{"formula": "KAg2RhF6", "sg": "R-3", "case": "on the lattice of RbAg2RhF6", "xc": "r2SCAN", "lowest optical phonon at the zone centre (negative if imaginary) [cm⁻¹]": 62.62, "mean electronic relative permittivity": 2.746, "long-wavelength refractive index (mean over directions)": 1.657, "birefringence (extraordinary less ordinary index)": -0.002}
{"formula": "CuAuIn4", "sg": "P4/mmm", "xc": "PET-OMat-S (machine-learned potential)", "volume [Å³/atom]": 23.2}